Compound; Symmetry; Case; Theory; Theoretical energy band gap [eV]
IrPTe; P213; -; M11; 6.1
Y4S4TeSe; C2/m; -; DFT (LDA); 1.7
CuAu2AsS4; I-42m; on the lattice of CuAu2AsSe4; DFT-r2SCAN; 0.0
ordered Sc0.25Al0.75N; P3m1; +1% (0001) biaxial strain, out-of-plane dimension fixed; DD-RSH-CAM; 5.1
ordered Mg0.75Cd0.125Zn0.125; I4/mmm; -; DFT-HSE06; 0.0
Cs2KIrBr6; Fm-3m; -; PBE0-1/3; 4.6
PtPd3; P-6m2; -; DFT-HSE06; 0.0
SnPtS2TeSe; C2/m; -; N12-SX; 1.2
Mg3IrNi2In3; P-62m; -; r2SCAN+rVV10; 0.0
In4N3P; Pm; -; DFT-PBEsol; 0.0
BaTaNbO6; Cm; [001] axis strained uniaxially by +0.75%; TASK; 4.5
Cd3Zn2Se4Te; Cm; -; HISS; 1.9